DFT results

Crystal & Symmetry & Theory & Remark & Magnetization M [μB per atom] \\
\hline
Cr$_{2}$MnSbO$_{8}$ & Imm2 & r2SCAN+U & - & 0.00 \\
BiFe$_{3}$Ti$_{2}$Sb & Fd-3m & PBEsol & - & 0.00 \\
Sc3Hg4C & Immm & r2SCAN & - & 0.13 \\
MnCoF$_{8}$ & Imm2 & r2SCAN+U & - & 0.40 \\
ZrCl & R-3m & r2SCAN+rVV10 & - & 0.00 \\
KAgZnTe2 & I-4m2 & r2SCAN+rVV10 & - & 0.00 \\
BiLi$_{3}$ & P6/mmm & r2SCAN & - & 0.00 \\
TcReVP & I-4 & PBE & - & 0.00 \\
half-Heusler NbFeBi & F-43m & r2SCAN & - & 0.00 \\
Hg$_{3}$Tl$_{2}$Te$_{4}$ & C2/c & r2SCAN & - & 0.00 \\
Mn$_{2}$CrSr$_{2}$P$_{3}$ & P3m1 & r2SCAN & - & 0.00 \\
V3NiPt2 & P4/mmm & r2SCAN & - & 0.00 \\
Mg$_{2}$BaAs$_{2}$ & I4/mmm & HSE06 & - & 0.00 \\
OsMgLaSi$_{2}$ & P4/nmm & PBE & - & 0.00 \\
PbBrF & P4/nmm & r2SCAN & - & 0.00 \\
Bi$_{2}$SmO$_{4}$Br & P4/mmm & r2SCAN+rVV10 & 4f moments left out & 0.00 \\
Zn$_{2}$CuK$_{3}$As$_{3}$ & P-62m & r2SCAN+rVV10 & - & 0.00 \\
Mn2Fe2SiP & Pm & r2SCAN & - & 1.53 \\
VPoCl$_{6}$ & R3 & r2SCAN+U & - & 0.00 \\
YB$_{3}$C & P4/mbm & r2SCAN & - & 0.00 \\
SnMnBa & P4/nmm & r2SCAN+rVV10 & - & 0.00 \\
ordered Zr$_{3}$Hg$_{0.5}$Cd$_{0.5}$ & P4/mmm & r2SCAN+rVV10 & - & 0.00 \\
La$_{2}$Pb$_{2}$O$_{7}$ & Imma & r2SCAN & - & 0.00 \\
Pu2MgRu & #123 & PBE & - & 1.14 \\
MgTl$_{2}$Se$_{2}$ & P-3m1 & r2SCAN+rVV10 & - & 0.00 \\
IrPTe & P2$_{1}$3 & r2SCAN+D4 & - & 0.00 \\
FeTlF$_{4}$ & P4/mmm & r2SCAN+U & - & 0.00 \\
GaReSc & P4/nmm & PBE & - & 0.00 \\
LiNa$_{2}$Br$_{3}$ & Cmc2$_{1}$ & PBE & - & 0.00 \\
BaYCo2O5 & P4mm & r2SCAN+U & - & 0.25 \\
BSe & R-3m & r2SCAN+rVV10 & - & 0.00 \\
MnLiTe$_{2}$ & Pnnm & r2SCAN & - & 1.00 \\